Computed values

Crystal  Case  Theory  Remark  Work function [eV]
MnCrO₄  atomically thin sheet  WC  -  7.19
ScNbSe₆  atomically thin sheet  r2SCAN  doubtful  5.63
In2SSeTe  sheet  PBE+SOC  doubtful  5.65
TaInPCl  atomically thin sheet  HSEsol  doubtful  4.58
ordered W₀.₅Mo₀.₅O₃  atomically thin sheet  PBE  doubtful  7.84
PbSnGeTe4  sheet, -0.8% biaxial strain in its plane  PBE  doubtful  5.06
PbHfNP  sheet  PBE  doubtful  4.63
MoSnS₄  atomically thin sheet  WC  -  5.79